Compound	Symmetry	Method	Mean atomic volume [Å³/atom]
Lu3O3(BO3)	C2/m	DFT (PBE)	13.4
CH4O2Se	P-1	r²SCAN+D4	10.2
disodium hexasulfide	C2/c	DFT (PBE)	29.5
Li5OsO6	C2/m	r2SCAN meta-GGA	8.5